compound & space group & functional & calculated band gap [eV] \\
\hline
CdZnW2O8 & P2 & PBE0@PBE & 5.40 \\